| Compound | Symmetry | Case | Functional | Remark | Result |
|---|---|---|---|---|---|
| D0a MoNi<sub>3</sub> | - | (011)-oriented top face, current lying in the (011) plane and normal to [100], single-crystalline, specularity p = 0, a axis shorter than b | r²SCAN + a Boltzmann size-effect model | not checked against measurements; its bulk resistivity comes from a calculation that missed its lab check | electrical resistivity as a 5 nm thin film at 295 K 49.2 uOhm cm; electrical resistivity as a 10 nm thin film at 295 K 40.2 uOhm cm; electrical resistivity as a 20 nm thin film at 295 K 35.4 uOhm cm |
| the reaction AlH3(N(CH3)3)* → AlH3* + N(CH3)3* on Al-terminated θ-CuAl2(001) precovered with 8.2 Cl per nm² | - | 1.46 nm² cell | r²SCAN+rVV10//rev-vdW-DF2 | the same calculation in rev-vdW-DF2 missed its lab check on clean surfaces' barriers; the surface itself rearranges; any barrier to entering the layer is left out; no saddle, and the path may rise further | apparent barrier along the proposed path, referenced to the gas-phase reactant -0.80 eV |
| clean TiN(100) | - | reaction [C6H6N]* + MoO2Cl2 → Cl* + [C6H6N]MoO2Cl at a full inhibitor layer of aniline (bound by aniline → C6H6N* + ½ H2; 4.5 per nm²), 1.78 nm² periodic slab, gas held at 10 Pa | transition-state theory on rev-vdW-DF2//r²SCAN+rVV10 | not checked against measurements; from a constrained structure, not a true saddle; in the adsorbed product the ligand only bridges to the surface; its electronic state is in doubt; the top may be a constrained point on the way into the layer; with estimated vibrations | log10 of the net turnover frequency in s⁻¹ at 250 °C, neglecting competing reactions -14.8; log10 of the net turnover frequency in s⁻¹ at 400 °C, neglecting competing reactions -11.6; log10 of the net turnover frequency in s⁻¹ at 550 °C, neglecting competing reactions -9.5 |
| interstitially incorporated Pt in amorphous Ta<sub>50</sub>Si<sub>20</sub>N<sub>30</sub> | - | largest-void insertion with ionic relaxation, mean of the per-site values | r2SCAN meta-GGA | this method missed its lab check; a learned potential made the glass; the glass settled further at some sites; single hops understate the barrier to diffusion | migration barrier of the lowest-energy single hop, relative to its starting site 1.43 eV; solution energy at the easiest hop's saddle against bulk Pt 0.89 eV |
| gaseous N2H2 | - | name: diazene | B2GP-PLYP-D3(BJ)//ωB97X-D3(BJ) | - | vertical IE 10.05 eV; first adiabatic ionization energy 9.41 eV |
| β-silicon nitride | - | point defect As<sub>i</sub> | r²SCAN with HSE06 band edges | a lower state may be missing; a charge may not be stable; an unsure finite-size correction; the carriers may be the host's own; the host's gap may be too narrow | (3+/2+) charge transition level above the VBM 0.14 eV; (3+/2+) charge transition level below the CBM 5.63 eV |
| otherwise clean 2×1-reconstructed Si(001) with one Sn atom at the closest like top site that shares no bond with the site | - | reaction H* + H* → H2(g) (recombinative desorption) at the two atoms of one dimer (Si-H and Si-H), 2.36 nm² simulation cell | RPBE//r²SCAN+rVV10 | r2SCAN+rVV10 missed its lab check on barriers | activation energy 2.31 eV; reverse activation barrier measured from the adsorbed final state 0.68 eV |
| dehydrated a-SiO<sub>2</sub> surface carrying free OH groups (1.4 per nm²) alongside strained, exposed Si atoms | - | surface O atom (bonded to H and Si, and to Hf of the adsorbate; 0.3 Å below the adsorbate-free surface's top heavy atom) beside intact adsorbed HfCl4, adsorbate coverage of 0.69 per nm² | r²SCAN+rVV10 | one small patch, and a learned potential made the glass; the surface is metastable, as it has a lower form; at best metastable, as a reacted form is lower | oxygen–hydrogen bond length 0.97 Å; oxygen–silicon bond length 1.68 Å; r(O_surf–Hf_ads) 2.30 Å |
| dissociation of H from adsorbed AlH<sub>2</sub>(N(CH<sub>3</sub>)<sub>2</sub>), leaving AlH(N(CH<sub>3</sub>)<sub>2</sub>)* with H* also adsorbed, at Mo(110) | - | - | harmonic transition-state theory on r²SCAN+rVV10//rev-vdW-DF2 | the same calculation in rev-vdW-DF2 missed its lab check on barriers; a bond is so stretched that an adsorbate may be little more than its pieces | log10 of the reverse rate constant in s⁻¹ at 300 °C, per site at unit coverages 10.5 |
| [RuF(OH)(H2O)4]^2+ + HF <=> [RuF2(H2O)4]^2+ + H2O (aqueous) | - | - | r²SCAN-D4/SMD//B3LYP-D4 with no outer waters | not checked against measurements, and ωB97M-V/SMD's mean absolute error on binding constants is 8.1 log units | logarithm of the equilibrium constant (log_10 K) at 25 °C 1.0 |
| rutile magnesium fluoride | - | point defect Ga<sub>Mg</sub> | HSE06 hybrid DFT | this method missed its lab check | q<sub>max</sub> (stable charge states) 1 e; lowest stable charge state -1 e |
| GeSi3 | P-4m2 | Li on Si's site, an ordered alloy, on the 2g site with 2 Si + 2 Ge neighbours at a mean 2.38 Å | DD-RSH-CAM | a further charge may be stable; this method missed its lab check | q<sub>max</sub> (stable charge states) 0.00 e |
| MoO<sub>2</sub>F<sub>2</sub>(OH)<sub>2</sub>³⁻ (aq) | - | distorted octahedral, S = 1/2 | B3LYP-D4/C-PCM with no outer waters | - | O–H bond length for the most positively charged H 0.969 Å; zero-point energy 87.5 kJ mol⁻¹; Mo coordination number 6 |
| bare Si(100), with buckled dimers (p(2×2)) | - | I atom (bonded to Si of the surface; one of 2 alike) of reacted SiI4 (split into I2Si (on Si) and 2 × I (on Si)), coverage 0.85 per nm² | PBEsol ΔSCF on r²SCAN+rVV10 geometries | its lab check passed, but had no case like this; other products may be lower | I 3d5/2 binding energy (referenced to the vacuum level of the adsorbate-free surface, calibrated to one measured line) 624.46 eV |
| dissociation of adsorbed BBB into adsorbed B2 and B on the Al/Ni-terminated NiAl(110) surface | - | - | harmonic transition-state theory on optB88-vdW//rev-vdW-DF2 | the same calculation in rev-vdW-DF2 missed its lab check on barriers; the saddle has no imaginary mode on a rigid slab; the surface itself rearranges | log10 k<sub>f</sub>(200 °C) in s⁻¹ 0.6; log10 k<sub>f</sub>(300 °C) in s⁻¹ 2.7; log10 k<sub>f</sub>(400 °C) in s⁻¹ 4.2 |
| gaseous [LiH]2 | - | name: lithium hydride dimer | ωB97M-V//ωB97X-D3(BJ) | not checked against measurements | vertical IE 8.37 eV; first adiabatic ionization energy 7.13 eV |
| unsupported (101) slab of rutile TiO<sub>2</sub> (space group P42/mnm) containing 6 cation layers | - | clean film held at +2% biaxial lattice strain | one-shot HSE06 on r²SCAN+rVV10 orbitals and geometries | not checked against measurements; the k-mesh can miss a band edge | E<sub>vac</sub> − E<sub>VBM</sub> averaged over both surfaces 7.59 eV |
| SiI* → I* + Si* on Cu(111) | - | - | r²SCAN+rVV10//rev-vdW-DF2 | not checked against measurements | reaction energy at infinite separation of the adsorbed species -0.43 eV |
| Ti-substituted Hf<sub>0.5</sub>Zr<sub>0.5</sub>O<sub>2</sub> (monoclinic, P21/c) with a Ti cation fraction of 18.8% | - | cell and ions relaxed to zero stress, single Hf<sub>13</sub>Zr<sub>13</sub>Ti<sub>6</sub>O<sub>64</sub> SQS cell | r²SCAN+rVV10 | - | volumetric mass density 7.410 g cm⁻³; effective polar optical phonon frequency 336 1/cm |
| Ga in place of one Si atom 3.0 Å below the Co/Si-terminated CoSi(100) surface | - | - | rev-vdW-DF2 | - | height of Ga relative to the top atomic plane of the clean surface -2.96 Å; displacement Δr of Ga from its nominal lattice site 0.03 Å; nearest Ga–Co separation 2.37 Å; nearest Ga–Si separation 2.71 Å; net Bader charge of Ga 0.37 e; maximal displacement magnitude among host atoms 0.11 Å |
| Si at the Σ11 STGB (boundary plane (113), tilt axis [1-10]) in fcc Rh | - | areal solute density 1.19 atoms/nm² | RPBE | the same calculation in r2SCAN missed its lab check | minimum segregation energy over all sites, relative to the most stable bulk Rh site (negative if bound) -0.29 eV |
| an isolated pair of neutral O and Rb atoms | - | lowest electronic state found, positive if the Rb end is positive | scalar-relativistic r²SCAN | - | dipole moment μ at an interatomic distance of 1 Å 1.25 D; dipole moment μ at an interatomic distance of 1.1 Å 1.33 D; dipole moment μ at an interatomic distance of 1.2 Å 1.25 D; dipole moment μ at an interatomic distance of 1.3 Å 1.49 D; dipole moment μ at an interatomic distance of 1.4 Å 2.19 D; dipole moment μ at an interatomic distance of 1.5 Å 3.06 D |
| tantalum disilicide | P6<sub>2</sub>22 | Zn diffusion by exchange with a vacancy, Si sublattice, paired with V_Si, rich limits at the elemental references or the onset of spontaneous vacancy formation, other compounds not considered | PBEsol on r²SCAN geometries | the same calculation in r2SCAN missed its lab check; diffusion in real samples may be far faster | Q with thermal equilibrium vacancies (Ta-rich limit) 2.31 eV; Q with thermal equilibrium vacancies (Si-rich limit) 3.18 eV |
| zinc-blende CdS | F-43m | Ag on Cd's site | r²SCAN with HSE06 band edges | a further charge may be stable; this method missed its lab check | q<sub>max</sub> (stable charge states) 0.00 e; lowest stable charge state -1 e |
| 2H-aluminum nitride | - | point defect Gd<sub>Al</sub>, electrically neutral | HSE06 hybrid DFT | - | on-site force constant of Gd along the softest direction 21.1 eV/Å²; on-site IFC of Gd (intermediate axis) 25.5 eV/Å²; largest eigenvalue of the on-site force-constant matrix of Gd 25.5 eV/Å² |
| a 6-atom Cu cluster on bare hexagonal La2O3(0001) | - | unreacted with the surface | rev-vdW-DF2 | the same calculation in r2SCAN+rVV10 missed its lab check | energy of the heaped or upright form less the flat-lying form 0.28 eV |
| layer-ordered wurtzite AlN with Sc on 25% of cation sites, filling one basal plane after the next adjacent one | - | Al<sub>36</sub>Sc<sub>12</sub>N<sub>48</sub> cell at its equilibrium lattice parameters | DFT (PBEsol) | - | static dielectric constant in the c-plane, strain-clamped 9.92; ε<sub>∥</sub>(0) for E ∥ c at fixed strain 11.18 |
| amorphous InGaZnO<sub>4</sub> quenched at 270 K/ps | - | Ga atom (neighbours O at 1.77, 1.80, 1.87 and 1.88 Å; nearest metal In at 2.94 Å; 2.42 Å from the defect) at interstitial H (charge +1; as a hydroxyl; nearest metals Ga at 2.4 Å, Ga at 2.6 Å, In at 2.7 Å, In at 2.8 Å and Ga at 2.9 Å) | r2SCAN meta-GGA | not checked against measurements; a learned potential made the glass; without the cell's charged background, about 0.2 eV higher per unit of positive charge; with the core hole its sign may differ | initial-state Ga 1s core-level shift (CLS) from the mean Ga binding energy in the defect-free film 0.28 eV; initial-state ΔBE(Ga 1s) vs. the same atom without the defect 0.41 eV |
| an O vacancy near the interface of Al2O3 on Al0.25Ga0.75N(0001) | - | 3.0 Å into the amorphous Al2O3 from interface 1, the Ga face, (0001), of Al0.25Ga0.75N against Al2O3, at a site bonded to 4 Al | TASK | one site in one model; the same calculation in HSE06 missed its lab check | (+1/0) charge transition level above the VBM of Al<sub>0.25</sub>Ga<sub>0.75</sub>N 3.04 eV |
| wurtzite Al0.67Sc0.33N with Y on 8.33% of the cation sites | - | (0001) film at +3% biaxial strain, one quasi-random Al28Sc16Y4N48 cell, lowest unconstrained path found for polarization reversal in 48 formula units | DFT (PBEsol) | not checked against measurements | polarization reversal barrier 24.6 meV per formula unit |
| clean α-Al<sub>2</sub>O<sub>3</sub>(0001) surface | - | ligand transfer O* + CF4 → O-CF3* + F*, which hands F to a top Al atom (originally bonded to 3 O), in-plane supercell area: 1.37 nm2 | r²SCAN+rVV10 | not checked against measurements; other bonds change too | activation energy of the reverse reaction 3.75 eV |
| Sc(N(CH3)2)3 adsorbed on Sc/Si-terminated ScSi(010) (axes c < a < b) | - | - | optB88-vdW//rev-vdW-DF2 | the same calculation in rev-vdW-DF2 missed its lab check; the program warned about an electronic state | E<sub>ad</sub> (negative = bound) -4.04 eV; ΔE<sub>f</sub> [Sc(s), CH<sub>4</sub>(g), NH<sub>3</sub>(g), H<sub>2</sub>(g) reference] 0.50 eV |